DFT results

Compound & Symmetry & Case & Theory & net atomic charge of O from Bader analysis, defect charge state +1 [e] & net atomic charge of O from Bader analysis, defect charge state 0 [e] & net atomic charge of O from Bader analysis, defect charge state -1 [e] & net atomic charge of O from Bader analysis, defect charge state -2 [e] \\
\hline
ordered AlSb0.5As0.5 & P-4m2, no. 115 & O_{i}, ordered alloy & r²SCAN+rVV10 & -1.62 & -1.78 & -1.78 & -1.80 \\